| Crystal | System | Functional | Remark | log10 of the rate constant of the forward reaction in s⁻¹ at 200 °C | log10 of the rate constant of the forward reaction in s⁻¹ at 300 °C | log10 of the rate constant of the forward reaction in s⁻¹ at 400 °C |
|---|---|---|---|---|---|---|
| decomposition of adsorbed RuO(chd) to adsorbed RuO and adsorbed 1,3-cyclohexadiene on Ru(0001) | chd: 1,3-cyclohexadiene | harmonic transition-state theory on optB88-vdW//rev-vdW-DF2 | the same calculation in rev-vdW-DF2 missed its lab check on barriers; an adsorbate's ring lies on the surface, and has nearly left its metal; the barrier may be too low, as DFT didn't follow the whole path | 3.5 | 5.2 | 6.4 |